Calculated properties

monoclinic InGaZnO₄ (IGZO) (P2/m), N_{O}–Zn_{Ga} center, Ga and Zn ordered in rows, charge +3, spin 1/2, on the O site with 1 Ga and 3 In at a mean 2.15 Å, about C1 symmetry, nucleus: In with 5 O at 2.05 to 2.27 Å and 1 N at 2.28 Å, 2.28 Å from the atom with the most spin by PBEsol on HSE06 geometries → indium-115 quadrupole coupling constant eQV_zz/h 133 MHz, atomic spin population (Voronoi partitioning) 0.013 electrons
bixbyite indium(III) oxide (Ia3̄), Fᵢ–Hᵢ center, charge +1, spin 1/2, about C1 symmetry, nucleus: In with 5 O at 2.10 to 2.21 Å and 1 F at 2.14 Å, 4.38 Å from the atom with the most spin by PBEsol on HSE06 geometries (remark: the defect's images may have set the spin's place) → indium-115 quadrupole coupling constant eQV_zz/h 226 MHz, atomic spin population (Voronoi partitioning) 0.003 electrons